- cubic yttrium sesquioxide (Ia-3), Zn-on-Y substitution, charge -1, on the Y site with 6 O at 2.28 Å, atom: O with 3 Y at 2.22 to 2.29 Å and 1 Zn at 2.27 Å, 2.3 Å from the defect: r2SCAN ΔSCF (remark: such values missed their lab check) core-level O 1s binding-energy shift (relative to the perfect crystal) -0.63 eV, initial-state part of the O 1s shift (relative to the perfect crystal) -0.51 eV, final-state (screening) part of the O 1s shift (relative to the perfect crystal) -0.12 eV
- surface reaction cyclo[CH(SiCl3)CHCHCHCH](ads) → cyclo[CH(SiCl2)CHCHCHCH](ads) + Cl(ads) on ScSi(010) with Sc/Si termination (cell with c < a < b): RPBE//rev-vdW-DF2 (remark: not checked against measurements; the program warned about an electronic state) reaction energy (each species adsorbed separately) -2.48 eV
- InGaZnO4 (amorphous, low density, 4.75 g/cm³), O atom (neighbours Ga at 1.87 Å (which has 4 O), Ga at 1.88 Å (4 O), Zn at 1.91 Å (4 O)), melt-quench model no. 5, without defects: r2SCAN (remark: not checked against measurements; a learned potential made the glass) initial-state O 1s binding-energy shift (relative to its element's mean in the defect-free film) 0.73 eV
- gas-phase dissociative electron attachment e⁻ + SnMe2(CF3) → SnMe2 + CF3⁻: r2SCAN-D4//ωB97X-D3(BJ) (remark: not checked against measurements) thermochemical threshold energy at 0 K 0.18 eV
- 5-layer stack of WSe2 in AbA CaC AcA BaB AbA stacking, stacking written from the bottom layer up, anion sites capitalized: HSE06-D3(BJ) on r2SCAN+rVV10 geometries (remark: not checked against measurements) electrostatic potential step (vacuum above minus below) 90.6 mV, out-of-plane 2D polarization (positive upward) 0.802 pC/m
- wurtzite AlN with 4.17% Y on the cation sublattice, relaxed lattice parameters and positions (zero stress), one Al46Y2N48 SQS, no configurational averaging: r2SCAN+rVV10 volume per cation site 21.26 Å³, c/a ratio 1.597, mean internal parameter u 0.3825
- GaBr + Cl⁻ channel of DEA to gaseous GaClBr: PBE0-D3(BJ)//ωB97X-D3(BJ) (remark: not checked against measurements) thermochemical threshold energy at 0 K -1.35 eV
- POCl3 on the bare copper (111) surface, intact molecule, surface coverage 1.14 nm^-2: vdW-DF2 (remark: the same calculation in r2SCAN+rVV10 missed its lab check; at best metastable, as a reacted form is lower in r2SCAN+rVV10) adsorption energy (negative if bound) -0.38 eV
- H_i point defect near the interface of a-Al2O3 on a-InGaZnO4, site in a-InGaZnO4 at 4.7 Å from interface no. 1, bound to 1 O in the +1 state and to 1 In plus 1 Zn in the -1 state, Fermi energy at the a-InGaZnO4 valence band edge, vs. H2 molecules: r2SCAN (remark: one site in one model; its depth differs with its charge; not checked against measurements) formation energy (charge -1) 2.46 eV
- an O vacancy with 2 N in place of 2 O beside it near the interface of amorphous HfO2 on amorphous InGaZn4O7, 0.6 Å into the amorphous InGaZn4O7 from interface 1: TASK (remark: one site in one model; one charge is only metastable; the glass itself may hold the carrier; includes a wider rearrangement of the stack; the same calculation in HSE06 missed its lab check) transition level above valence band of amorphous InGaZn4O7 (0/-2) 3.05 eV
- the reaction N2H4* + O* → NH2NH* + OH* on Mo(111): harmonic transition-state theory on rev-vdW-DF2 (remark: this method missed its lab check on barriers) log10 of the forward rate constant in s⁻¹ (200 °C, per site at unit coverages) 12.8, log10 of the forward rate constant in s⁻¹ (300 °C, per site at unit coverages) 12.8, log10 of the forward rate constant in s⁻¹ (400 °C, per site at unit coverages) 12.8, log10 of the backward rate constant in s⁻¹ (300 °C, per site at unit coverages) 7.7
- clean (110) facet of W, reaction Mo(cht)(CO)3 → C10H7MoO3* + H* (by C-H scission; Mo(cht)(CO)3 = tricarbonyl(cycloheptatriene)molybdenum) at a full inhibitor layer of acetic acid (bound by AcOH → C2H3O2* + ½ H2; 7.4 per nm²), less one molecule per cell,, supercell area of 1.48 nm²: r2SCAN+rVV10 (remark: not checked against measurements; a product has no bond to the surface, and might desorb) reaction energy (from the separated reactants to the adsorbed products) 0.01 eV